amorphous As46Ga9S37.4Se7.7 was studied in HSE (remark: a learned potential made the glass), where its computed band gap (tail states excluded) equals 2.11 eV.

Within HSE, amorphous As27Ge19Te44.3Se9.7 (remark: a learned potential made the glass) is found to have a computed band gap (tail states excluded) of 1.47 eV.

Within r2SCAN+D3, amorphous Ge22Si11S44.9Te22.1 (remark: a learned potential made the glass) is found to have a computed band gap (tail states excluded) of 1.62 eV.

Within HSE, amorphous As41Te59 (remark: a learned potential made the glass) is found to have a computed band gap (tail states excluded) of 1.33 eV.

amorphous Ge40Te49.2Se10.8 was studied in HSE (remark: a learned potential made the glass), where its computed band gap (tail states excluded) equals 1.36 eV.

Within HSE, amorphous Ge39Se52.5S8.5 (remark: a learned potential made the glass) is found to have a computed band gap (tail states excluded) of 2.09 eV.

amorphous Sb12Si6Te59S23 was studied in r2SCAN+D3 (remark: a learned potential made the glass), where its computed band gap (tail states excluded) equals 1.11 eV.

amorphous Ge40Ga5S28.6Te26.4 was studied in HSE (remark: a learned potential made the glass), where its computed band gap (tail states excluded) equals 1.63 eV.

amorphous As41S50.7Te8.3 was studied in HSE (remark: a learned potential made the glass), where its computed band gap (tail states excluded) equals 2.28 eV.

Within HSE, amorphous Ge40Ga5Te34.1Se20.9 (remark: a learned potential made the glass) is found to have a computed band gap (tail states excluded) of 1.43 eV.

Within HSE, amorphous As42Ge18Te32.8Se7.2 (remark: a learned potential made the glass) is found to have a computed band gap (tail states excluded) of 1.49 eV.

Within HSE, amorphous As27Se40.9Te32.1 (remark: a learned potential made the glass) is found to have a computed band gap (tail states excluded) of 1.74 eV.

Within HSE, amorphous As27Se62Te10.9 (remark: a learned potential made the glass) is found to have a computed band gap (tail states excluded) of 1.95 eV.